First-principles data

At the PBEsol on HSE06 geometries level, the complex formed by Nb incorporated on the Zr sublattice and Cl incorporated on the O sublattice in monoclinic ZrO2 in P21/c (charge 0, spin 1, on the O site with 3 Zr at a mean 2.09 Å, about C1 symmetry, nucleus: Zr with 6 O at 2.04 to 2.26 Å and 1 Cl at 2.62 Å, 3.6 Å from the atom with the most spin) (remark: not checked against measurements) shows an e²qQ/h (⁹¹Zr) of -37.3 MHz.

At the DD-PBE0 on HSE06 geometries level, the complex formed by P incorporated on the Si sublattice and F incorporated on the O sublattice in zircon (ZrSiO4) (charge +1, spin 1/2, about Cs symmetry, nucleus: Zr with 7 O at 2.11 to 2.27 Å and 1 F at 2.23 Å, 3.53 Å from the atom with the most spin) (remark: this charge is never the stable one) shows an e²qQ/h (⁹¹Zr) of -25.4 MHz and an atomic spin population (Voronoi partitioning) of 0.013 electrons.

According to PBEsol on HSE06 geometries, the complex formed by La incorporated on the Hf sublattice and F incorporated on the O sublattice in ordered Hf0.5Zr0.5O2 in Pc (polar orthorhombic phase, Hf and Zr in alternate (001) planes, charge -1, spin 1/2, on the O site with 1 Hf and 2 Zr at a mean 2.11 Å, about C1 symmetry, nucleus: Zr with 6 O at 2.10 to 2.40 Å and 1 F at 2.16 Å, with the most spin) (remark: not checked against measurements) has an e²qQ/h (⁹¹Zr) of 24.1 MHz.

At the PBEsol on HSE06 geometries level, the complex formed by Zr incorporated on the Al sublattice and Ti incorporated on the Al sublattice in wurtzite AlN in P63mc (charge 0, spin 1, about Cs symmetry, nucleus: Zr with 5 N at 2.03 to 2.70 Å, part of the defect, 2.81 Å from the atom with the most spin) (remark: not checked against measurements; the ground state is unsure; the sign means little, as η is near 1) shows an e²qQ/h (⁹¹Zr) of 33.5 MHz.